First-principles data

| Formula | Space group | System | Theory | Softest optical mode frequency at q = 0 (negative if unstable) [cm^-1] |
|---|---|---|---|---|
| RbFeO6Cl | P312 | - | PBE0 | 69.30 |
| LiAuH2 | R-3m | -3% uniaxial strain along [11-20], other dimensions held | vdW-DF2 | 155.6 |
| orthorhombic Cu2GeSe3 | Imm2 | -1% biaxial strain in the (010) plane | DFT-r2SCAN | 51.11 |
| Mg3STe2 | P-3m1 | +1% biaxial strain in the (10-10) plane | DFT-PBEsol | 63.66 |